PBE0-D3(BJ)/SMD//B3LYP-D4 predicts that Si–N bond cleavage in SiF3-NHSi(CH3)3 (a cluster model of SiCN) by HF in aqueous solution (associative pathway, 3 additional explicit waters, etchant concentration 1 mol/L) (remark: this method missed its lab check; in ωB97M-V/SMD it lies below a neighboring minimum, so is no barrier from that side) has a relative Gibbs energy of TS2 (hydrogen transfer, 25 °C, separated reactants as zero) of 0.8 kJ/mol. LC-ωPBE-D3(BJ)/SMD//B3LYP-D4 predicts that the Nb-N bond-breaking reaction in wet etching of an oxidized niobium nitride surface (modeled as the cluster NbO(OH)2-NHNbO(OH)2) by aqueous HF (3 additional explicit water molecules, 1 M etchant, pathway in which the metal first binds the incoming group) (remark: this method missed its lab check; in ωB97M-V/SMD it lies below a neighboring minimum, so is no barrier from that side; includes the metal's uptake of water; the metal may hold too few waters; forms with a further bridge, which can be much lower, were left out) has a relative Gibbs energy of TS2 (hydrogen transfer, 25 °C, separated reactants as zero) of -67.0 kJ/mol. PBE0-D3(BJ)/SMD//B3LYP-D4 predicts that the reaction in water in which H2O2, acting with HF, oxidizes the Ge–Si bond of Ge(OH)3-SiH3 (a molecular model of SiGe) (stepwise oxidation mechanism, with 3 additional explicit waters, etchant as a preformed complex at 1 M) (remark: this method missed its lab check; no saddle was found, so a constrained structure stands in for it) has a free energy of the second transition state (Ge–Si bond breaking) relative to the isolated reactants at 25 °C of 32.8 kJ/mol. PBE0-D3(BJ)/SMD//B3LYP-D4 predicts that the SiH3-GeH3 + OH⁻ + N(CH3)4⁺ reaction (aqueous, Si-Ge cleavage, SiGe cluster model) (3 more waters included explicitly, 1 mol dm⁻³ etchant with its components already associated, proceeds associatively) (remark: this method missed its lab check; no saddle was found, so a constrained structure stands in for it; in ωB97M-V/SMD it lies below a neighboring minimum, so is no barrier from that side) has a free energy of the second transition state (Si–Ge bond breaking) relative to the isolated reactants at 25 °C of 27.6 kJ/mol. ωB97M-V/SMD//B3LYP-D4 gives Si–Br bond cleavage by F⁻ in Si(SiH3)3–Br (a cluster model of halogen-etched silicon) in aqueous solution (associative pathway, 3 additional explicit waters, etchant concentration 1 mol/L) (remark: this method missed its lab check; no saddle was found, so a constrained structure stands in for it) a free energy of the second transition state (Si–Br bond breaking) relative to the isolated reactants at 25 °C of -38.4 kJ/mol. LC-ωPBE-D3(BJ)/SMD//B3LYP-D4 predicts that the NH3-mediated aqueous hydrolysis of the Si-O linkage of the cluster Si(OH)3-OPO(OH)2 (phosphosilicate glass model) (associative pathway, 3 additional explicit waters, etchant concentration 1 mol/L) (remark: this method missed its lab check; in ωB97M-V/SMD it lies below a neighboring minimum, so is no barrier from that side) has a free energy of the second transition state (Si–O bond breaking) relative to the isolated reactants at 25 °C of -19.6 kJ/mol. ωB97M-V/C-PCM//B3LYP-D4 predicts that the aqueous cleavage of the Si-Ge bond of SiH2-Ge on an edge of a ten-atom cage cut from silicon and capped with H, as on a (100) face, with Si elsewhere (a cluster model of SiGe) by HF (3 further explicit waters, etchant at 1 mol/L, associative path) (remark: this method missed its lab check; no saddle was found, so a constrained structure stands in for it) has a free energy of the second transition state (Si–Ge bond breaking) relative to the isolated reactants at 25 °C of 112.1 kJ/mol. r²SCAN-D4/SMD//B3LYP-D4 predicts that the aqueous cleavage of the Si-P bond of SiH2(OH)-PH2 (a cluster model of phosphorus-doped silicon) by OH⁻ with N(CH3)4⁺ (3 more waters included explicitly, 1 mol dm⁻³ etchant with its components already associated, proceeds associatively) (remark: this method missed its lab check; in ωB97M-V/SMD it lies below a neighboring minimum, so is no barrier from that side) has a free energy of the second transition state (Si–P bond breaking) relative to the isolated reactants at 25 °C of 4.6 kJ/mol. ωB97M-V/SMD//B3LYP-D4 predicts that the aqueous oxidation of the Ge-Ge bond of Ge(GeH3)(OH)2-GeH3 (a cluster model of germanium) by H2SO5 (3 further explicit waters, etchant at 1 mol/L, its parts already together, multistep oxidation) (remark: this method missed its lab check; probably too high, as this functional overestimates saddles with a long O-O bond) has a Gibbs energy of the second transition state relative to the separated reactants (2 Ge-O bonds form, Ge-Ge breaks, O-O breaks and 2 H transfers, 25 °C) of 102.2 kJ/mol. LC-ωPBE-D3(BJ)/SMD//B3LYP-D4 gives Ge–Ge bond oxidation in GeH(GeH3)(OH)-GeH3 (a germanium cluster model) by H2SO5 in aqueous solution (stepwise oxidation mechanism, with 3 additional explicit waters, etchant as a preformed complex at 1 M) (remark: this method missed its lab check; in ωB97M-V/SMD it lies below a neighboring minimum, so is no barrier from that side) a relative Gibbs energy of TS2 (hydrogen transfer, 25 °C, separated reactants as zero) of 15.0 kJ/mol. ωB97M-V/C-PCM//B3LYP-D4 gives the Si–Ge bond-breaking reaction of the SiGe model cluster Si(GeH3)(OH)2-GeH3 with HF and HCl in water (3 more waters included explicitly, 1 mol dm⁻³ etchant with its components already associated, proceeds associatively) (remark: this method missed its lab check; in ωB97M-V/SMD it lies below a neighboring minimum, so is no barrier from that side) a free energy of the second transition state (2 hydrogen transfers) with respect to the isolated reactants at 25 °C of 68.0 kJ/mol and a ΔG_TS4 relative to the sum of the isolated reactants (transfer of 2 H, T = 25 °C) of 64.5 kJ/mol. r²SCAN-D4/SMD//B3LYP-D4 predicts that the reaction of the OH⁻ anion with GeH(SiH3)F–SiH3 (model compound for SiGe) that cleaves the Ge–Si linkage in water (associative pathway, 3 additional explicit waters, etchant concentration 1 mol/L) (remark: this method missed its lab check) has a free energy of the second transition state (Ge–Si bond breaking) relative to the isolated reactants at 25 °C of 101.5 kJ/mol and a ΔG(TS3, H transfer) vs. separated reactants at 25 °C of 73.1 kJ/mol. r²SCAN-D4/SMD//B3LYP-D4 predicts that the aqueous cleavage of the Si-Cl bond of Si(SiH3)3-Cl (a cluster model of silicon after a halogen's etch) by H3PO4 (3 further explicit waters, etchant at 1 mol/L, associative path) (remark: this method missed its lab check; no saddle was found, so a constrained structure stands in for it) has a free energy of the second transition state (Si–Cl bond breaking) relative to the isolated reactants at 25 °C of 48.6 kJ/mol. r²SCAN-D4/SMD//B3LYP-D4 predicts that the Si(NH2)2(OH)-NHSiH3 + H3PO4 reaction in water (Si–N bond breaking, silicon nitride cluster model) (associative pathway, 3 additional explicit waters, etchant concentration 1 mol/L) (remark: this method missed its lab check) has a free energy of the second transition state (2 hydrogen transfers) with respect to the isolated reactants at 25 °C of -45.1 kJ/mol, a relative free energy at 25 °C of the adduct formed as the second intermediate, with the sum of the isolated reactants set to zero of -65.1 kJ/mol and a ΔG(TS3, Si–O formation) vs. separated reactants at 25 °C of -22.6 kJ/mol.